First-principles data

* diamond cubic Si, gold interstitial defect (Au$_\text{i}$), charge 0, spin 1/2, about Td symmetry, nucleus: Si with 4 Si at 2.34 to 2.35 Å, 4.83 Å from the atom with the most spin, mean of 4 alike: r2SCAN on HSE06 geometries (remark: this charge is never the stable one; probably depends on the cell's size; the isotropic part lacks core polarization) A$_{iso}$(²⁹Si) -68.0 MHz, silicon-29 dipolar hyperfine coupling constant (A∥ − A$_{iso}$)/2 -3.84 MHz
* β-Si$_{3}$N$_{4}$, manganese substituting for silicon (Mn$_\text{Si}$), charge 0, spin 3/2, about Cs symmetry, nucleus: Si with 4 N at 1.69 to 1.74 Å, 2.97 Å from the atom with the most spin, mean of 2 alike: r2SCAN on HSE06 geometries (remark: the isotropic part lacks core polarization) A$_{iso}$(²⁹Si) -7.91 MHz, silicon-29 dipolar hyperfine coupling constant (A∥ − A$_{iso}$)/2 -0.74 MHz
* 4H-SiC (P6$_{3}$mc, #186), pair made of a silicon vacancy defect and a carbon-on-silicon antisite (v$_\text{Si}$–C$_\text{Si}$), 4H polytype, charge -2, spin 1, on the hexagonal site of Si and the quasi-cubic site of Si, about C1 symmetry, nucleus: Si with 4 C at 1.83 to 1.93 Å, 3.53 Å from the atom with the most spin: PBEsol on HSE06 geometries (remark: the isotropic part lacks core polarization) A$_{iso}$(²⁹Si) 10.7 MHz, silicon-29 dipolar hyperfine coupling constant (A∥ − A$_{iso}$)/2 0.14 MHz